First-principles data

rhombohedral yttrium oxide fluoride in R-3m, Pt dopant on an Y site by DFT-r2SCAN → closest platinum–oxygen distance, charge state -1 1.98 Å, displacement of Pt from the lattice site in charge state -1 1.13 Å, closest platinum–oxygen distance, charge state -3 2.02 Å, displacement of Pt from the lattice site in charge state -3 1.15 Å